DFT results

## clean Si0.5Ge0.5(001)-(2×1) at the in-plane lattice constant of Si (−2.0% strain), reaction AsH3(g) → AsH2* + H* (dissociative adsorption; AsH2 goes to the Ge atom and H to the Si atom) at the two atoms of one dimer (bare Si and bare Ge), 2.36 nm² cell
r2SCAN+rVV10 results
remark: one random arrangement of the alloy
As-Ge internuclear distance across the new bond in the optimized product structure: 2.44 Å
H-Si internuclear distance across the new bond in the optimized product structure: 1.49 Å

## clean Ge(111)-2x2, adatom model, reaction AsH3(g) → AsH2* + H* (dissociative adsorption; AsH2 goes to the Ge adatom and H to the Ge rest atom) at an adatom and the nearest rest atom (bare Ge and bare Ge), 1.66 nm² cell
r2SCAN+rVV10 results
As-Ge internuclear distance across the new bond in the optimized product structure: 2.47 Å
H-Ge internuclear distance across the new bond in the optimized product structure: 1.54 Å